Calculated properties

AlRuW₂ (I4/mmm) | GGA-PBEsol | density of states N(E) averaged over approximately E_F ± 0.2 eV: 0.734 states/eV per atom | average electron speed at the Fermi level: 4.373 10⁵ m/s | Drude ħω_p (rms average over x, y and z): 5.658 eV | in-plane Drude plasma frequency: 6.060 eV | unscreened plasma frequency along c: 4.752 eV | orientation-averaged ρλ product: 8.736 10⁻¹⁶ Ω m²
AlB2-type B₂Ti (P6/mmm), ε_biax = +1.2% in the (10-10) plane | LDA | density of states N(E) averaged over approximately E_F ± 0.2 eV: 0.141 states/eV per atom
AuPd₂Sn (P3m1) | LDA | density of states N(E) averaged over approximately E_F ± 0.2 eV: 0.486 states/eV per atom | average electron speed at the Fermi level: 5.231 10⁵ m/s
Ag, +2% [110] uniaxial strain, lateral dimensions fixed | GGA-PBEsol | density of states N(E) averaged over approximately E_F ± 0.2 eV: 0.266 states/eV per atom | average electron speed at the Fermi level: 14.09 10⁵ m/s | Drude ħω_p (rms average over x, y and z): 9.143 eV | orientation-averaged ρλ product: 8.426 10⁻¹⁶ Ω m² | strain energy: 3.321 meV atom⁻¹ | applied uniaxial stress (σ > 0 for tension): 3.279 GPa; vs experiment: unstrained Ag (Fm-3m): plasma energy = 9 eV
AsB₃Bi₄In₂ (R3m) | HSE12s | density of states N(E) averaged over approximately E_F ± 0.2 eV: 0.319 states/eV per atom
AlRuY (P-6m2), lattice fixed to that of YRuGa | vdW-DF2 | density of states N(E) averaged over approximately E_F ± 0.2 eV: 0.726 states/eV per atom | average electron speed at the Fermi level: 4.443 10⁵ m/s
Ag₄La (I4/mmm) | r²SCAN | density of states N(E) averaged over approximately E_F ± 0.2 eV: 0.411 states/eV per atom | Drude ħω_p (rms average over x, y and z): 4.797 eV | in-plane Drude plasma frequency: 5.057 eV | unscreened plasma frequency along c: 4.229 eV | orientation-averaged ρλ product: 15.88 10⁻¹⁶ Ω m² | in-plane ρλ product: 14.40 10⁻¹⁶ Ω m²
Fe₂S₃Y (P-3m1) | r²SCAN (remark: not the ground state) | density of states N(E) averaged over approximately E_F ± 0.2 eV: 0.448 states/eV per atom | DOS spin polarization near E_F: -99.97 % | elastic stiffness c11: 37.67 GPa | elastic stiffness c12: 166.8 GPa | elastic stiffness c13: 34.78 GPa | elastic stiffness c33: 95.99 GPa